DFT results

Crystal & Symmetry & Functional & Remark & Largest atomic moment [μB] & Magnetisation [T] & Size of the spin polarisation at Fermi level [%] \\
\hline
Ru$_2$La$_2$Si$_2$O & P$\bar{4}$m2 & PBEsol & the magnetic order is undecided & 0.05 & 0.05 & 9 \\